First-principles data

We ran r²SCAN-D4//ωB97X-D3(BJ) on the gas-phase ion-pair formation e⁻ + WCp(CO)2(NO) → W(CO)2(NO)⁺ + Cp⁻ + e⁻ (remark: not checked against measurements) and found that its thermochemical reaction threshold ΔE(0 K) is 10.87 eV.
We ran RPBE//rev-vdW-DF2 on the reaction Ru(C2H5)* + O* → Ru(C2H4)* + OH* on Ru(0001) (remark: this method puts whole depositions too far uphill) and found that its ΔE$_{rxn}$ (species adsorbed separately) is 0.85 eV.
We ran B2GP-PLYP-D3(BJ)//ωB97X-D3(BJ) on the gas-phase dissociative electron attachment e⁻ + Te(vinyl)Cl → TeCl⁻ + C2H3 (remark: not checked against measurements) and found that its thermochemical reaction threshold ΔE(0 K) is 0.35 eV.
When the gas-phase dissociation TiF2(NMe2)2 → TiF2(NMe2) + NMe2 is calculated with ωB97M-V//ωB97X-D3(BJ) (remark: not checked against measurements), the 0 K bond dissociation energy is 3.01 eV.
We ran r²SCAN+rVV10 on B on N's site beside a vacancy of N in free-standing monolayer h-BN (remark: depends on the cell's size; not checked against measurements) and found that its association energy for neutral pair from neutral constituents (positive means attraction) is 2.09 eV.
We ran transition-state theory on r²SCAN+rVV10 on the reaction [C6H17N2Si]* + CoCp2 → C5H5* + [C6H17N2Si]Co(C5H5)* (CoCp2 = bis(cyclopentadienyl)cobalt) at a full inhibitor layer of bis(dimethylamino)dimethylsilane (bound by SiMe2(NMe2)2 → SiC6H17N2* + ½ H2; 0.7 per nm²) on bare Co(0001) (1.47 nm² cell, gas at 10 Pa) (remark: not checked against measurements; with estimated vibrations) and found that its lg(A/s⁻¹) for the forward reaction of the adsorbed reactant, T = 250 °C is 11.2 and its log10(k/s⁻¹) from the adsorbed state at 250 °C is 0.4.
We ran r²SCAN on an O atom (bonded to 1 In and 2 Ga; 2.97 Å from the defect) at an O vacancy (charge +2; the missing O was bonded to 2 In and 1 Ga; nearest metals In at 1.9 Å, In at 2.5 Å, Ga at 2.7 Å, Ga at 3.4 Å and In at 3.8 Å) in InGaZnO$_{4}$ (amorphous, low density, 4.75 g/cm³) (remark: such values missed their lab check; a learned potential made the glass) and found that its ¹⁷O quadrupole coupling C_Q (eQV_zz/h) is 4.79 MHz and its electric field gradient asymmetry parameter is 0.75.
We ran HSE on a stack of nitrided SiO2 on the polar faces of 4H-SiC (interface 2, the C face, (000-1), of 4H-SiC against nitrided SiO2) (remark: one small model of the interface; this method missed its lab check) and found that its valence band offset (VBM of 4H-SiC less that of amorphous SiO2) is 2.27 eV and its conduction band offset (CBM of amorphous SiO2 less that of 4H-SiC) is 2.07 eV.
When the etch step (*Si)SnF3 + F2(g) → *SiF + SnF4(g) (F2 breaking the last Sn-Si back bond; once the site has reacted with 2 F2; Sn in place of the reacting Si atom) on Si(100)-(2×1), with one F on each dimer atom (1.18 nm² cell) is calculated with r²SCAN+rVV10 (remark: may include the relief of strain in an etched pit), the newly formed Si–F bond distance in the product state is 1.61 angstrom.
We ran PBEsol ΔSCF on HSE06 geometries on an O atom (bonded to 1 Si at 1.61 Å and 1 Al at 1.70 Å with an angle of 147°; 0.8 Å into the amorphous SiO2 from the SiO2/HfO2 interface nearest the channel's upper face) in a stack of Al-doped HfO$_{2}$/SiO$_{2}$ dielectric stack on the (001) surface of silicon (remark: atoms' shifts narrowly missed their lab check; one small model of the interface) and found that its O 1s binding energy minus its mean inside the amorphous SiO$_{2}$ on the top side of the channel is -0.49 eV, its initial-state O 1s CLS vs. the mean line inside a-SiO$_{2}$ on the upper channel face is -0.30 eV and its final-state (FS) part of the oxygen 1s photoemission shift, measured from the average line inside the amorphous SiO$_{2}$ atop the channel is -0.19 eV.
When silicon-site phosphorus in 4H-silicon carbide (P6$_{3}$mc) (4H polytype, quasi-cubic (k) Si site, charge +1, no free-carrier scattering, 1e20 defects/cm³, averaged over directions) is calculated with r²SCAN + T-matrix and Boltzmann transport (remark: this method missed its lab check on dopants that give free carriers; the defect's scattering is probably a little low), the phonon thermal conductivity at 300 K with defect-induced force-constant changes but no mass difference is 410 W/(m K).
When the reaction Si-O + H2 → Si-H + H-O of one molecule with one Si-O bond in glassy SiO$_{2}$ (at one 1.64 Å bond picked for a low product, with the attacked Si bonded to 4 O, and the leaving O to 2 Si at an angle of 157° to the bond) is calculated with r²SCAN+rVV10 (remark: a learned potential made the glass), the ΔZPE of the pre-reaction complex (vs. free molecule + bare glass) is 0.12 eV, the ZPE of the transition state minus that of the free gas and the empty glass is 0.15 eV and the ΔZPE of reaction (vs. free molecule + bare glass) is 0.24 eV.
When the breakup of the free negative ion SbFCl⁻ into SbF⁻ and Cl fragments is calculated with ωB97M-V//ωB97X-D3(BJ) (remark: not checked against measurements; a ground state's spin is unsure), the ΔE of dissociation at 0 K is 3.69 eV.
When (CH$_{3}$)$_{3}$CN on W(110) is calculated with r²SCAN+rVV10//rev-vdW-DF2 (remark: the same calculation in rev-vdW-DF2 missed its lab check), the formation energy (gas-phase references: CH$_{4}$, NH$_{3}$, H$_{2}$) is 0.69 eV.
When the reactant complex of the gas-phase ligand exchange Zn(CH3)2 + SiH3N(CH3)2 → Zn(N(CH3)2)(CH3) + SiH3CH3 (singlet) is calculated with ωB97X-D3(BJ), the Si–C distance (bond formed in the reaction) is 3.41 angstrom and the Si-C MBO (bond formed on reaction) is 0.03.
When the gas-phase dissociative electron attachment e⁻ + NiPr → CH3CHN⁻ + CH3 (parent molecule: isopropylnitrene) is calculated with CCSD(T)//ωB97X-D3(BJ) (remark: not checked against measurements), the thermochemical reaction threshold ΔE(0 K) is 0.19 eV.